[DFT (PBEsol)] palladium platinum copper oxide PdPtCu2O4 (space group P2/m, no. 10), -2% uniaxial strain along [001] (remark: doubtful): total energy per atom referenced to zero strain = 4.210 meV per atom
[DFT (PBEsol)] CaScAl6 intermetallic (space group P4/mmm, no. 123): density of states within about 0.2 eV of the Fermi energy = 0.349 states/eV per atom